Crystal  Symmetry  System  Method  Average linear-response Hubbard U (r2SCAN) [eV]  Mean extended Hubbard parameter V for metal–ligand pairs (r2SCAN, linear response) [eV]
tetragonal KMn$_{2}$AsSe  I4mm  element: Mn  r2SCAN+U+V  4.91  0.08
tetragonal Ba$_{2}$FeTaO$_{6}$  P4/mmm  element: Fe  r2SCAN+U+V  5.65  1.26